Computed values

MgBeS2 (Cm), at 300 K by r2SCAN meta-GGA => cubic anharmonic force as a percentage of the harmonic force at classical thermal displacements 18, percent of heat-carrying phonon scattering due to four-phonon processes 6, coherence contribution to lattice thermal conductivity in percent 1
LiH2PO3 (Pna21) by r2SCAN meta-GGA => ε_∞ 2.33, ionic part of the relative permittivity 2.36, index of refraction 1.53, linear birefringence 0.020, normal-incidence reflectivity from ε_∞ 0.044, electronic contribution to the polarizability 5.27 Å³ per formula unit [measured: LiH2PO3 (phase not stated): refractive index 1.555 (single crystal, at 1060 nm, least principal value)]
Mn5TiO12 (C2/m) by r²SCAN+U+rVV10 and HSE06 => highest polar LO phonon frequency 728 cm-1
tetragonal LaVO4 (I4_1/amd), at 300 K by r2SCAN meta-GGA => lattice thermal conductivity 8.0 W/(m·K), κ_lat without phonon-isotope scattering 8.1 W/(m·K), lattice contribution to the thermal conductivity with 100 nm grains 5.5 W/(m·K), phonon thermal diffusivity 3.9 mm²/s, isochoric heat capacity Cv 2.06 MJ/(m³ K), C_v-weighted anharmonic phonon linewidth as % of frequency 1.8
morinite (NaCa2Al2(PO4)2(OH)F4·2H2O) by r2SCAN meta-GGA => single-axis rms displacement u_rms (F, 0 K) 0.059 Å
C15 TiCo2 (Fd-3m) by r2SCAN meta-GGA => average on-site force constant of Ti 95 N/m, average on-site force constant of Co 180 N/m
Mn3B7O13F (R3c) by r²SCAN+U and HSE06 => total (electronic + ionic) dielectric constant 7
Ba2Ag2CoO2Se2 (I4/mmm) by r2SCAN meta-GGA (remark: without LO-TO splitting) => ω_max(Γ) 372 cm-1
ordered Cr2Se1.5S1.5 (R3) by r2SCAN meta-GGA => root mean square atomic displacement (Cr, ∥ c, 298 K) 0.076 Å, Cr RMS displacement ⊥ c at 298 K 0.076 Å, root mean square atomic displacement (Se, ∥ c, 298 K) 0.083 Å, Se RMS displacement ⊥ c at 298 K 0.076 Å, root mean square atomic displacement (S, ∥ c, 298 K) 0.084 Å, S RMS displacement ⊥ c at 298 K 0.077 Å
GaRhF6 (R-3), holes in the valence band by HSE06 with spin–orbit coupling (remark: The holes are so heavy that they may hop rather than move in bands, which the calculation assumes) => peak relaxation-time-normalized power factor at 300 K 6.9 ×10¹⁰ W/(m K² s), peak relaxation-time-normalized power factor at 600 K 4.4 ×10¹⁰ W/(m K² s), peak relaxation-time-normalized power factor at 900 K 3.7 ×10¹⁰ W/(m K² s)
NiMnTeO6 (P4_2nm), at 600 K by r²SCAN+U => wavenumber below which modes carry 50% of the heat in a polycrystal with 100 nm grains 120 cm-1, wavenumber below which modes carry 90% of the heat in a polycrystal with 100 nm grains 247 cm-1
C11H16N2O6Zn (P1), n-type conduction by HSE06 with spin–orbit coupling (remark: The electrons are so heavy that they may hop rather than move in bands, which the calculation assumes) => peak relaxation-time-normalized power factor at 300 K 6.3 ×10¹⁰ W/(m K² s), peak relaxation-time-normalized power factor at 600 K 5.3 ×10¹⁰ W/(m K² s), peak relaxation-time-normalized power factor at 900 K 4.2 ×10¹⁰ W/(m K² s)